DFT results

- rutile-type manganous fluoride: r²SCAN (remark: not the ground state) net moment 1.7 μB per atom
- Ga2AlAs2Sb (space group Pmn21), (100) surface, 6.2 Å film: vdW-DF-C09 electron affinity 4.8 eV
- CdBiS2Cl (space group Pnma), (001) surface, 6.3 Å film: LDA surface energy 0.6 J/m²
- ordered CdSe0.5Te0.5 (space group R3m), antimony substitutional on cadmium (Sb_Cd) (next to 3 Se and 1 Te), 1 in 14: MACE-MPA-0 (machine-learned potential) substitution energy 1.8 eV
- AuAg3 (space group C2/m), (001) surface, 9.8 Å film: LDA density of states within about 0.2 eV of the Fermi level 0.273 states/eV per atom
- ordered ZrGe0.5Si0.5O4 (space group I-4), neutral germanium antisite on the zirconium site (Ge_Zr) (site 2 of 2), 24-atom cell: HSE06 computed gap between filled and empty levels 2.918 eV
- rock-salt ZrN (space group Fm-3m), (001) surface, 9.1 Å film: PBEsol work function 2.2 eV [measured: ZrN (Fm-3m): work function 3.9 eV]
- ordered Ga0.5Al1.5O3 (space group R3), nitrogen substitutional on oxygen (N_O) (site 1 of 2), 1 in 24: PBEsol substitution energy 5.4 eV